With TASK, we obtain for V_N near the Si3N4/Al0.25Ga0.75N interface on the polar faces of Al0.25Ga0.75N (3.3 Å into Al0.25Ga0.75N from interface 2, N-face Al0.25Ga0.75N (000-1) / Si3N4, mixed 1 Al, 3 Ga coordination) (remark: one site in one model; a metastable level in HSE06; not converged with the cell's size; the same calculation in HSE06 missed its lab check) a transition level above valence band of Al0.25Ga0.75N (+3/+2) of 0.33 eV. Calculations on an O vacancy near the interface of Al2O3 on Al0.25Ga0.75N(0001) (0.8 Å into the amorphous Al2O3 from interface 1, the Ga face, (0001), of Al0.25Ga0.75N against Al2O3) with TASK (remark: one site in one model; a nearby site is lower; a lower state of another sort isn't counted; a lower structure may be missing; the same calculation in HSE06 missed its lab check) yield a transition level above valence band of Al0.25Ga0.75N (+2/0) of 1.86 eV.